Simulation summary

| Crystal | System | Theory | Remark | Result |
|---|---|---|---|---|
| Si-Sn bond breaking by H2O in the water-solvated Si(OH)$_{3}$-SnH$_{3}$ cluster model of SiGeSn | model with 3 extra explicit waters, reacting associatively in pure water | r2SCAN-D4/SMD//B3LYP-D4 | this method missed its lab check | ΔG(INT3) vs. separated reactants (bond broken, new group on the center, 25 °C) 31.0 kJ mol⁻¹; free energy of the fourth transition state (Si–O bond breaking with hydrogen transfer) with respect to the isolated reactants at 25 °C 40.2 kJ mol⁻¹; Gibbs energy of the fourth intermediate relative to the separated reactants (with the bond broken and a new group on the center, 25 °C) -7.9 kJ/mol; ΔG (separated reactants → TS5, H transfer, T = 25 °C) 3.3 kJ mol⁻¹; Gibbs free energy of the product complex relative to the separated reactants at 25 °C -78.2 kJ mol⁻¹ |
| amorphous In-Ga-Zn oxide (In:Ga:Zn = 4:1:1) | O atom (bonded to 3 In and 1 Zn at 2.06 to 2.29 Å), defect-free, quenched sample 2 | HSE06 on r2SCAN geometries | such values missed their lab check; a learned potential made the glass | ¹⁷O NMR quadrupolar coupling parameter C_Q -3.67 MHz |
| diamond (C) | substitutional zirconium impurity | HSE06 | - | distance between Zr and its nearest neighbor C in the +1 charge state 1.88 Å; Δr(Zr) from the lattice site, q = +1 0.45 Å; distance between Zr and its nearest neighbor C in the 0 charge state 1.86 Å; Δr(Zr) from the lattice site, q = 0 0.48 Å; distance between Zr and its nearest neighbor C in the -1 charge state 1.91 Å; Δr(Zr) from the lattice site, q = -1 0.09 Å |
| solid C9H27Ge3P (SMILES [CH3][Ge]([CH3])([CH3])[P]([Ge]([CH3])([CH3])[CH3])[Ge]([CH3])([CH3])[CH3]) | molecular solid in P21/c, primitive cell of 4 formula units, assumed to pack like the corresponding silicon compound | r2SCAN-D4//rev-vdW-DF2 | the same calculation in rev-vdW-DF2 missed its lab check on differences between like compounds | electronic sublimation energy (no vibrational corrections) 81.7 kJ mol⁻¹; sublimation enthalpy at 298 K from the static energy with a −2RT correction 76.7 kJ mol⁻¹; DFT-D4 dispersion term in the electronic sublimation energy 60.2 kJ mol⁻¹ |